aqueous reaction in which the HO<sub>2</sub>⁻ anion oxidizes the germanium–silicon bond of the SiGe model cluster Ge(SiH<sub>3</sub>)F<sub>2</sub>-SiH<sub>3</sub>, 3 further explicit waters, etchant at 1 mol/L, multistep oxidation
functional: r2SCAN-D4/SMD//B3LYP-D4
remark: this method missed its lab check; ωB97M-V's barriers for Ge and SiGe are far above those from measured etch rates
Gibbs energy barrier at 25 °C (largest rise from the reactants or any minimum reached first, even off the path): 54.4 kJ/mol
log10 of the Eyring rate per bond in s⁻¹ (25 °C, 1 mol/L of etchant): 3.3

gaseous ZrCp, name: (cyclopentadienyl)zirconium
functional: r2SCAN-D4//ωB97X-D3(BJ)
remark: the doublet is spin-contaminated, so the true gap may differ much; a ground state's spin is unsure
electronic energy of the doublet relative to the quartet: 0.22 eV

a free-standing (001) film of 5 cation layers cut from rutile (P42/mnm) TiO2, bare
functional: one-shot HSE06 on r2SCAN+rVV10 orbitals and geometries
remark: not checked against measurements; one-shot gaps come out too wide in this compound; the k-mesh can miss a band edge
electron affinity (mean of both faces): 2.99 eV
theoretical band gap (counting any surface states): 3.9 eV

amorphous Si3N4 with 4.3 NH2 and 4.3 NH per nm², reaction N-[C2H6ClSi]* + Hf(NMe2)4 → N-Hf(NMe2)3* + [C2H6ClSi]NMe2 (Hf(NMe2)4 = tetrakis(dimethylamido)hafnium) at a full inhibitor layer of dichlorodimethylsilane (bound by SiMe2Cl2 + H* → SiC2H6Cl* + HCl; 2.6 per nm²), 1.16 nm² cell, gas at 10 Pa
functional: transition-state theory on r2SCAN+rVV10
remark: not checked against measurements; from a constrained structure, not a true saddle; its edge-sharing tetrahedra may be unusually reactive; one patch of a glass that a learned potential made; the slab has a lower form; with estimated vibrations
log10 of the prefactor of the reaction from the adsorbed state in s⁻¹ (250 °C): 8.6
log10 of the rate constant of the reaction from the adsorbed state in s⁻¹ (250 °C): -36.1

low quartz (silica), carbon atom occupying a silicon lattice site paired with a sodium interstitial (C<sub>Si</sub>–Na<sub>i</sub>), charge +1, atom: O with 1 C at 1.42 Å, 1 Si at 1.67 Å and 1 Na at 2.25 Å, 1.4 Å from the defect
functional: PBEsol ΔSCF on r2SCAN geometries
remark: such values missed their lab check
core-level O 1s binding-energy shift (relative to the perfect crystal): 1.46 eV

amorphous InGaZnO<sub>4</sub> quenched at 3 K/ps, O atom (of a hydroxyl; neighbours In at 2.17 Å (which has 6 O), In at 2.18 Å (6 O), In at 2.37 Å (4 O); H at 0.990 Å; 0.99 Å from the defect) at interstitial H (charge -1; as a hydroxyl; nearest metals Zn at 2.2 Å, In at 2.6 Å, Ga at 2.6 Å, In at 2.7 Å and In at 2.8 Å)
functional: r2SCAN ΔSCF
remark: a learned potential made the glass; metals trap two of the electrons, and in HSE06 such forms are almost never as stable as charge +1; includes a lasting rearrangement of the glass; without the cell's charged background, about 0.2 eV higher per unit of positive charge
core-level O 1s binding-energy shift (relative to its element's mean in the defect-free film): 1.20 eV

(0001) surface of fluorinated α-Al<sub>2</sub>O<sub>3</sub>, 15.3 F atoms/nm², reaction Al* + 3 F* + THF(g) → Al vacancy + AlF3(THF)(g) at a top Al atom (originally bonded to 3 O and 3 F), 1.37 nm² cell
functional: ωB97M-V//r2SCAN+rVV10
remark: not checked against measurements
overall reaction energy per atom removed: 2.92 eV

a single Al adatom at an A step (with a square microfacet) of Pt(111)
functional: DFT-PBEsol
distance to the nearest Pt atom (at the step's foot): 2.44 Å
Bader charge (at the step's foot): 1.77 e
magnitude of its Hirshfeld spin moment (at the step's foot): 0.00 μB